{"compound": "CoAlRuCu", "space_group": "I4/mmm", "method": "optB86b-vdW", "remark": "doubtful: it includes the strain energy of another functional's geometry", "mixing energy relative to CoRu2Cu and CoAl2Cu in the P4/mmm structure [meV atom⁻¹]": -62.35}